Simulation summary

Compound & Symmetry & Case & Theory & Remark & Isotropic ⁶⁹Ga hyperfine coupling a [MHz] & Axial ⁶⁹Ga hyperfine coupling b (A∥ = a + 2b) [MHz] \\
\hline
wurtzite GaN & P63mc & As on N's site next to Mg on Ga's site, charge 0, spin 1/2, about C3v symmetry, nucleus: Ga with 4 N at 1.91 to 1.96 Å, 3.7 Å from the atom with the most spin, mean of 6 alike & HSE06 & the isotropic part lacks core polarization & -7.82 & 0.25 \\